First-principles data

Calculations on lithium tungstate-IV (space group C2/c) with an optimally tuned hybrid (PBE-based) yield a tuned share of exact exchange at short range of 24.7 % and a spread of the Wannier function that it's tuned on of 1.08 Å².